formula & case & theory & remark & surface stress along the 5.21 Å cell edge (tensile positive) [N/m] & surface stress perpendicular to the 5.21 Å cell edge (tensile positive) [N/m] & magnitude of the surface shear stress along the 5.21 Å cell edge [N/m] \\
\hline
isolated slab with 8 metal-atom layers built from bulk P21/c Hf$_{0.5}$Zr$_{0.5}$O$_{2}$ in the ($\bar{1}$01) orientation & Hf and Zr in alternate planes, 1×2 cell, bare & r2SCAN+rVV10 & not checked against measurements & -3.59 & 1.72 & 0.00 \\